Compound, Case, Functional, "Shortest Au–F separation, defect charge +1 [angstrom]"
α-calcium difluoride, Au interstitial, DD-RSH-CAM, 2.40